DFT results

GaAs (F-43m), O on As's site at the Ga core of the perfect 60° dislocation, Burgers vector 1/2⟨110⟩, line along ⟨110⟩, glide plane (111), core structure: glide set, with a 5/7 ring and a single period, one defect per 16.0 Å of line
functional: r2SCAN
shortest interatomic distance from O in the bulk crystal (charge state +1): 2.01 Å
Lowdin charge of O, bulk defect in charge state +1: -0.67 e

boron arsenide (F-43m), substitutional O on the As site at the As-core 30° Shockley partial, Burgers vector 1/6⟨112⟩, line along ⟨110⟩, glide plane (111), core structure: glide set, with its core atoms paired along the line, one defect per 13.5 Å of line
functional: r2SCAN
nearest-neighbor distance of O at the dislocation core, charge state -1: 1.44 Å
Loewdin partial charge of the oxygen atom at the dislocation core, for overall defect charge -1: -0.43 e
distance of the lowest-energy site from the dislocation core centre, charge state -1: 1.1 Å
excess Voronoi volume of its most stable site in the clean dislocation core, for charge state -1: 12.8 %